Computed values

formula; symmetry; case; theory; remark; result
InGaZnO4 in a low-density amorphous state at 5.24 g/cm³; -; "O atom (bonded to 2 In and 2 Zn; 3.00 Å from the defect) at an O vacancy holding one H (charge -1; as H on metal; the missing O was bonded to 1 In, 1 Ga and 1 Zn; nearest metals In at 1.5 Å, Ga at 1.7 Å, Zn at 1.9 Å, Zn at 3.4 Å and Zn at 3.4 Å)"; r2SCAN meta-GGA; "such values missed their lab check; a learned potential made the glass; metals trap two of the electrons, and in HSE06 such forms are almost never as stable as charge +1; the sign means little, as η is near 1"; "C_Q (e²qQ/h) of ¹⁷O 4.03 MHz; electric field gradient asymmetry parameter 0.90"
H3PO4 pathway for Si–O cleavage of the SiO_xN_y model cluster Si(NH2)(OH)2-OSiH3 in water; -; 1 M etchant, 3 more waters treated explicitly, associative channel; PBE0-D3(BJ)/SMD//B3LYP-D4; "this method missed its lab check; no saddle was found, so a constrained structure stands in for it"; Gibbs free energy of the first transition state (Si-O bond formation) relative to the separated reactants at 25 °C 2.0 kJ mol⁻¹
gaseous CoI3; -; name: cobalt triiodide; B2GP-PLYP-D3(BJ)//ωB97X-D3(BJ); "not checked against measurements; not a one-electron transition, so may not be a spectrum's first strong band; probably a little low, as the bonds to iodine come out too short"; "vertical first electron affinity 3.78 eV; vertical detachment energy of the anion 4.26 eV"
monoclinic zirconium dioxide; P21/c; rhodium dopant on a zirconium site, M_tot = 1 μ_B at q = -4, M_tot = 0 μ_B at q = -5, metastable state at q = -5; DD-r2SCAN; "one charge is never the lowest (negative U); it has rearranged away from the named sites; a lower electronic state was found; one vibration describes it poorly; such barriers missed their lab check, and real ones can be far lower"; "classical barrier for electron capture at charge state -4 (configuration-coordinate diagram) 0.35 eV; nonradiative electron capture barrier in the Marcus approximation, charge state -4 before capture 0.22 eV"
zinc-blende SiGe; -; pair made of a vacancy on the silicon sublattice and a boron dopant on a germanium site, alloy with ordered site occupancies, energetically preferred defect structure taken separately for each charge; HSE06 hybrid DFT; "it may have changed its form; a charge isn't stable at this strain; not checked against measurements"; ε(+1/0) − E_VBM at -2% (001) biaxial strain, lowest-energy orientation -0.090 eV
hexagonal gallium nitride; -; hydrogen interstitial defect, minimum-energy geometry along the jump path; HSE06 hybrid DFT; "a rival form or path lies close; not checked against measurements"; "relaxation volume ΔV_rel of the +1 charge state, Fermi energy at the valence band edge 7.0 Å3; ΔV_rel (q = +1, E_F = E_C) 13.1 Å3"
non-crystalline In–Ga–Zn oxide with [In]:[Ga]:[Zn] = 4:1:1; -; "In atom (with a share of the trapped electrons; neighbours O at 2.07, 2.11 and 2.16 Å; nearest metal In at 2.69 Å; 4.13 Å from the defect) at interstitial H (charge -1; as a hydroxyl; nearest metals In at 2.4 Å, In at 2.4 Å, In at 2.5 Å, In at 2.9 Å and Ga at 3.0 Å)"; LAK ΔSCF on r2SCAN geometries; "not checked against measurements; a learned potential made the glass; metals trap two of the electrons, and in HSE06 such forms are almost never as stable as charge +1; includes a lasting rearrangement of the glass; without the cell's charged background, about 0.2 eV higher per unit of positive charge"; In 3d XPS binding energy shift vs. the mean over In atoms in the defect-free film -0.08 eV
second transition state in the aqueous oxidation of the Si-Ge bond of Si(GeH3)(OH)2-GeH3 (a cluster model of SiGe) by ClO⁻; -; "3 further explicit waters, etchant at 1 mol/L, multistep oxidation; at this point: Ge-O forms, Si-Ge breaks and O-Cl breaks"; ωB97M-V/SMD//B3LYP-D4; -; "Wiberg bond index (WBI) for the Si-Ge bond to the departing group 0.75; IAO atomic charge at the Si centre 1.24 e; leaving Ge atom charge (IAO) 0.12 e"